{"formula": "rhombohedral Ti4GeC2O", "sg": "R-3m", "xc": "DFT (r2SCAN)", "volumetric mass density [g cm⁻³]": 5.41, "formation energy with respect to competing phases [meV atom⁻¹]": 44, "cohesive energy per atom [eV per atom]": 6.47, "density of states at the Fermi energy [per eV per atom]": 0.47}
{"formula": "hexagonal SrSi4O9", "sg": "P-6c2", "xc": "DFT (r2SCAN)", "volumetric mass density [g cm⁻³]": 3.43, "formation energy with respect to competing phases [meV atom⁻¹]": 32, "cohesive energy per atom [eV per atom]": 6.37}